At the transition-state theory on r2SCAN+rVV10 level, the reaction N-H* + MoO2Cl2 → N-MoO2Cl* + HCl at a full inhibitor layer of benzoic acid (bound by PhCOOH + NH2* → C7H5O2* + NH3; 4.3 per nm²), less one molecule per cell, on amorphous Si3N4 with 4.3 NH2 and 4.3 NH per nm² (1.16 nm² cell, gas at 10 Pa) (remark: not checked against measurements; an unconfirmed saddle; its edge-sharing tetrahedra may be unusually reactive; one patch of a glass that a learned potential made; the slab has a lower form; with estimated vibrations) shows a log10 of the net rate per site in s⁻¹, ignoring competing reactions (250 °C) of -5.3, a log10 of the net rate per site in s⁻¹, ignoring competing reactions (400 °C) of -4.3 and a log10 of the net rate per site in s⁻¹, ignoring competing reactions (550 °C) of -3.6.
According to rev-vdW-DF2//r2SCAN+rVV10, the reaction Ti(acac)2* + Hacac(g) → Ti(acac)3* + H* (on O) at a top Ti atom (originally bonded to 5 O) on clean (101) surface of anatase TiO$_2$ (1.55 nm² slab cell) (remark: not checked against measurements; a state may be metastable; crowded by its periodic images) has a reaction energy of the ligand's uptake of -0.54 eV.
According to PBEsol on r2SCAN+rVV10 geometries, a freestanding (11$\bar{2}$0)-oriented film of wurtzite AlN (P63mc, 10 cation layers thick) (1 H$_2$O adsorbed on each surface per 27 Å² cell) (remark: not checked against measurements) has an energy relative to the bulk wurtzite (P63mc) phase and free H2O at 0 K of 136.7 meV per cation.
According to HISS, P on O's site in InGaZnO4 (P2/m) (with its cations ordered, on the O site with 3 In + 1 Zn neighbours at a mean 2.12 Å, net spin 0 μB at charge +7 and 1 μB at charge +6, in a metastable form at charge +7) (remark: it has rearranged away from the named sites; one charge is never the lowest (negative U); an unsure charge correction; this method missed its lab check) has a transition level above valence band (+7/+6) of 1.25 eV and a transition level below conduction band (+7/+6) of 2.79 eV.
According to r2SCAN meta-GGA, Ni$_2$SbTe$_2$ (P6$_3$/mmc) (crystal structure from r2SCAN) (remark: without dispersion, so weakly bound layers or chains may lie too far apart) has a product ρλ of resistivity and mean free path (constant mean free path, along a) of 15.9 ×10⁻¹⁶ Ω m², a product ρλ of resistivity and mean free path (constant mean free path, along c) of 56.0 ×10⁻¹⁶ Ω m² and a product ρλ of resistivity and mean free path (constant mean free path, from the conductivity's mean over directions) of 20.9 ×10⁻¹⁶ Ω m².
According to r2SCAN+rVV10, the etch step (*O)2SiF2 + COF2(g) → (*O)SiF3 + *OCOF (COF2 breaking the Si-O back bond; once the site has reacted with 1 HF) on fluorine-covered α-cristobalite SiO$_2$(101) at 4.9 F atoms/nm² (A$_{cell}$ = 1.63 nm²) (remark: charges from the smooth valence density) has a Bader charge of the reacting Si atom at the transition state of 3.29 e, a Bader charge of the reacting O atom at the transition state of -1.41 e, a Bader charge of the reacting C atom at the transition state of 2.24 e and a Bader charge of the reacting F atom at the transition state of -0.67 e.
At the rev-vdW-DF2 level, the reaction Al(acac)I* → Al(acac)* + I* on Al/Rh-terminated RhAl(110) (acac: acetylacetonate) (remark: an earlier saddle may be higher) shows a Al-I distance in the transition state (breaking bond) of 4.49 Å, a magnitude of the transition state's imaginary frequency (rigid slab) of 14 cm-1, a net Bader charge on the adsorbate in the transition state of 0.71 e and a zero-point correction to the forward barrier of 0.00 eV.
According to ωB97X-D3(BJ), gaseous AlCl2Br⁺ (doublet, cation of: bromodichloroaluminium) has a shortest Al-Cl distance (center to ligand) of 2.007 Å, a longest Al-Cl distance (center to ligand) of 2.082 Å, a Al-Br distance of 2.310 Å, a smallest Br-Al-Cl angle of 83 degrees, a largest Br-Al-Cl angle of 134 degrees and a Cl-Al-Cl angle of 144 degrees.
At the rev-vdW-DF2 level, the reaction CH$_3$C* + O* → CH$_2$C* + OH* on the Ru(0001) surface (remark: this method missed its lab check) shows an activation barrier from the separately adsorbed reactants of 1.58 eV.
According to RPBE on r2SCAN geometries, substitutional ruthenium on an nickel site in a-Ni$_{50}$Zr$_{50}$ (averaged over sites) (remark: the same calculation in r2SCAN missed its lab check; a learned potential made the glass; only 1 site gave a value; sites were chosen for an easy hop of the host's atom) has an activation energy of the vacancy hop relative to Ni's own (barrier difference less binding) of 0.07 eV.
According to r2SCAN meta-GGA, an O atom (bonded to 4 Zn at 1.89 to 2.02 Å) in amorphous In-Zn oxide (In:Zn = 1:3) (defect-free, quenched sample 3) (remark: such values missed their lab check; a learned potential made the glass) has a quadrupole coupling C_Q of ¹⁷O of 1.96 MHz and a field-gradient asymmetry η of 0.73.
At the DD-r2SCAN level, a Cr dopant on a Si site in Si$_2$N$_2$O (Cmc2$_1$) (ground-state structure at each charge state q) (remark: not checked against measurements) shows a relaxation volume (charge -2, Fermi level at the valence band top) of 16.1 Å³ and a relaxation volume (charge -2, Fermi level at the conduction band bottom) of -4.1 Å³.
According to r2SCAN meta-GGA, H at an interstitial site in a-In$_2$O$_3$ (N = 180 atoms, sample 3, E$_F$ − E$_{CBM}$ = 0, with respect to ½H$_2$) (remark: a learned potential made the glass; not checked against measurements) has a formation energy at the most stable site (charge +1) of -1.87 eV and a formation energy at the most stable site (charge -1, counting only the hydride at -1) of 1.27 eV.
According to DFT-LDA, Ca-V codoped zincblende AlN with 16.7% and 8.33% of the cations replaced, respectively (fully relaxed, single Al$_{36}$Ca$_8$V$_4$N$_{48}$ SQS) (remark: not checked against measurements) has a lattice constant a of 4.478 Å.
At the r2SCAN+rVV10 level, the reaction [C2H6N]* + Ru(PhEt)(Et-chd) → [C2H6N]Ru(PhEt)* + Et-chd (Ru(PhEt)(Et-chd) = (1-ethyl-1,4-cyclohexadiene)(ethylbenzene)ruthenium) at a full inhibitor layer of bis(dimethylamino)dimethylsilane (bound by SiMe2(NMe2)2 → SiC4H12N* + C2H6N*; 1.1 per nm²) on bare TiN(100) surface (in-plane cell area 1.78 nm²) (remark: not checked against measurements; from a constrained structure, not a true saddle) shows a transition-state energy (relative to the separated reactants) of 2.22 eV.
According to transition-state theory on rev-vdW-DF2//r2SCAN+rVV10, the reaction [C4H8O]H* + Ru(EtCp)2 → [C4H8O]Ru(EtCp)* + EtCpH (Ru(EtCp)2 = bis(ethylcyclopentadienyl)ruthenium) at a full inhibitor layer of butanal (bound by butanal + H* → C4H9O*; 3.0 per nm²) on hydroxylated monoclinic ZrO$_2$($\bar{1}$11) with 4.5 bridging OH nm⁻² (lateral cell area 1.33 nm², under 10 Pa of gas) (remark: not checked against measurements; from a constrained structure, not a true saddle; with estimated vibrations) has a Arrhenius activation energy of the reaction from the adsorbed state (250 °C) of 1.92 eV, a log10 of the rate constant of the reaction from the adsorbed state in s⁻¹ (250 °C) of -6.0, a log10 of the reverse rate constant in s⁻¹ (250 °C) of 10.2 and a log10 of the reaction probability per collision (250 °C) of -20.1.
According to r2SCAN+rVV10, C5Me5H adsorbed on bare Cu(111) (non-dissociative adsorption, θ = 1.14 nm⁻²) (remark: this method missed its lab check) has an adsorption energy (negative if bound) of -1.21 eV.
At the r2SCAN on r2SCAN+rVV10 geometries level, the reaction Si-O + H2 → Si-H + H-O of one molecule with one Si-O bond in amorphous SiO$_2$ containing one OH for every six silicon atoms (simulated as Si$_{36}$O$_{75}$H$_6$) (single reaction site picked for a low TS: breaking bond 1.64 Å, first shell of attacked Si 4 O, first shell of leaving O 2 Si, angle at leaving atom 120°) (remark: the same calculation in r2SCAN+rVV10 missed its lab check on reaction energies; the glass is a bond-switching model) shows a reaction energy (from the free gas and the empty glass, negative if favourable) of 0.85 eV.
According to ωB97M-V/SMD//B3LYP-D4, the sixth transition state in the aqueous cleavage of the Si-N bond of SiH(NH2)2-NHSiH3 (a cluster model of hydrogen-rich nitride or polysilazane) by water (helped by H3PO4) (3 further explicit waters, etchant at 1 mol/L, associative path; at this point: H transfer) has a Si-N Wiberg bond order (bond to the leaving group) of 0.63, an intrinsic atomic orbital charge on the central Si of 1.53 e and an intrinsic atomic orbital charge on the leaving N of -1.04 e.
According to CCSD(T)//PBE0-D3(BJ), the gas-phase reaction HfCl3(OiPr) → HfHCl3 + Me2CO (remark: not checked against measurements) has a reaction enthalpy at 298 K of 268.7 kJ/mol.
At the r2SCAN+rVV10//rev-vdW-DF2 level, the elementary step SiCl$_3$N(CH$_3$)$_2$* → SiCl$_2$N(CH$_3$)$_2$* + Cl* on the Si-terminated (011) surface of IrSi (axes b < a < c) (remark: not checked against measurements) shows a reaction energy (each species adsorbed separately) of -2.12 eV.
According to CCSD(T)//ωB97X-D3(BJ), the gas-phase abstraction NbF5 + CH3 → NbF4 + CH3F (remark: the same calculation in ωB97M-V missed its lab check on transition metals' reaction enthalpies) has a reaction enthalpy at 298 K of 59.2 kJ/mol.
According to CCSD(T)//ωB97X-D3(BJ), the gas-phase dissociative ionization e⁻ + SiBr(OMe)2 → SiBr(OMe) + OCH3⁺ (rearranged) + 2 e⁻ (remark: not checked against measurements) has a thermochemical threshold energy at 0 K of 10.04 eV.
According to ωB97M-V/C-PCM//B3LYP-D4, the aqueous cleavage of the Si-O bond of Si(OH)3-OB(OH)3⁻ (a cluster model of borosilicate glass) by F⁻ (1 M etchant, 3 more waters treated explicitly, associative channel) (remark: this method missed its lab check; the change with temperature is unreliable; continuum solvation is poor at so high a charge) has a log10 of the Eyring rate per bond in s⁻¹ (80 °C, 1 mol/L of etchant) of 0.0.
At the PBEsol (partly with r2SCAN force constants) + T-matrix level, interstitial As in diamond-cubic Ge (Fd-3m) (charge -1) (remark: not checked against measurements; from a small supercell, whose images affect the defect strongly; the host's gap nearly or wholly closes in this functional) shows a resonant phonon-scattering frequency of 1.3 THz.
At the DFT (PBEsol) level, Si-doped wurtzite AlN with Si on 6.25% of cation sites and charge-compensating vacancies on 2.08% of cation sites ((0001) film, 0% biaxial strain, one Al$_{44}$Si$_3$N$_{48}$ SQS, single-domain) (remark: not checked against measurements) shows a piezoelectric constant e33 of 1.60 C/m², a piezoelectric constant e31 of -0.62 C/m², a piezoelectric constant e15 of -0.35 C/m² and a piezoelectric constant e31,f of a clamped film of -1.10 C/m².
At the RPBE//rev-vdW-DF2 level, MoCl$_5$* dissociation to MoCl$_4$* + Cl* on O/Mo(110) with 6.2 O atoms/nm² (slab cell with a surface area of 1.12 nm²) (remark: the layer rearranges into a higher form than its reference, and a lower one may exist; it may split as it lands; the saddle has no imaginary mode on a rigid slab) shows an activation barrier from the adsorbed reactant of 0.03 eV.
According to harmonic transition-state theory on rev-vdW-DF2, loss of one H atom from adsorbed CHCC to the surface, forming CCC* and H*, on Si-terminated NbSi$_2$(10$\bar{1}$2) (remark: this method missed its lab check on barriers; the surface itself rearranges) has a log10 of the forward rate constant in s⁻¹ (200 °C) of 2.2, a log10 of the forward rate constant in s⁻¹ (300 °C) of 4.0, a log10 of the forward rate constant in s⁻¹ (400 °C) of 5.3 and a log10 of the backward rate constant in s⁻¹ (300 °C, per site at unit coverages) of 5.2.
At the ωB97M-V/C-PCM//B3LYP-D4 level, the reaction of HF with Si(OH)$_2$F–OSiH$_3$ (model compound for SiO$_2$) that cleaves the Si–O linkage in aqueous solution (1 M etchant, 3 more waters treated explicitly, associative channel) (remark: this method missed its lab check) shows a Gibbs energy of the reactant complex relative to the separated reactants (25 °C) of 21.9 kJ/mol, a Gibbs energy of the first transition state relative to the separated reactants (Si-F forms and 2 H transfers, 25 °C) of 51.6 kJ/mol, a Gibbs energy of the first intermediate relative to the separated reactants (adduct, 25 °C) of 36.7 kJ/mol, a Gibbs energy of the second intermediate relative to the separated reactants (adduct, 25 °C) of 34.4 kJ/mol, a Gibbs energy of the third transition state relative to the separated reactants (Si-O breaks, 25 °C) of 40.9 kJ/mol and a Gibbs energy of the product complex relative to the separated reactants (25 °C) of 15.4 kJ/mol.
At the r2SCAN ΔSCF on HSE06 geometries level, an O atom (bonded to 2 Si at 1.59 to 1.60 Å with an angle of 148°; 5.6 Å into the amorphous SiO2 from the interface) in a stack of SiO$_2$ on (1$\bar{1}$00) GaN (remark: atoms' shifts narrowly missed their lab check; one small model of the interface) shows a core-level O 1s binding-energy shift (relative to the mean line inside the amorphous SiO2) of 0.06 eV.
At the PBE0-D3(BJ)//ωB97X-D3(BJ) level, the electron-attachment-induced fragmentation of vapor-phase WHF$_2$ into WHF⁻ and neutral F (remark: not checked against measurements; a ground state's spin is unsure) shows a thermochemical threshold energy at 0 K of 4.75 eV.
At the PBEsol (partly with r2SCAN force constants) + T-matrix and Boltzmann transport level, Co on Mg's site in MgO (Fm-3m) (charge +1, no free-carrier scattering, 1e20 defects/cm³) (remark: the same calculation in r2SCAN missed its lab check on dopants that give free carriers) shows a mean phonon-defect scattering rate from the mass change alone (2 THz) of 0.24 ns⁻¹, a mean phonon-defect scattering rate from the mass change alone (3 THz) of 1.7 ns⁻¹, a mean phonon-defect scattering rate from the mass change alone (4 THz) of 9.3 ns⁻¹, a mean phonon-defect scattering rate from the mass change alone (6 THz) of 150 ns⁻¹, a mean phonon-defect scattering rate from the mass change alone (8 THz) of 34 ns⁻¹ and a mean phonon-defect scattering rate from the mass change alone (12 THz) of 17 ns⁻¹.